First-principles data

gaseous GaMe3(py), name: trimethyl(pyridine)gallium; ωB97M-V//ωB97X-D3(BJ); change in the cation's energy on relaxing from the neutral's geometry: -1.06 eV; change in the anion's energy on relaxing from the neutral's geometry: -0.30 eV
gaseous TiEt4, name: tetraethyltitanium; ωB97M-V//ωB97X-D3(BJ); change in the cation's energy on relaxing from the neutral's geometry (the cation is rearranged): -1.22 eV; change in the anion's energy on relaxing from the neutral's geometry: -0.43 eV
gaseous Zr(OMe)4(SMe2), name: (dimethyl sulfide)tetramethoxozirconium; ωB97M-V//ωB97X-D3(BJ); change in the cation's energy on relaxing from the neutral's geometry: -1.01 eV
gaseous ScCl3(py), name: trichloro(pyridine)scandium; ωB97M-V//ωB97X-D3(BJ); change in the cation's energy on relaxing from the neutral's geometry: -0.89 eV; change in the anion's energy on relaxing from the neutral's geometry: -0.41 eV